Simulation summary

monoclinic AgNCO in #6, Pm-ordered, unlike-pair fraction 100%
functional: r²SCAN+D3(BJ)
energy relative to the P21/m order: 56.53 meV/atom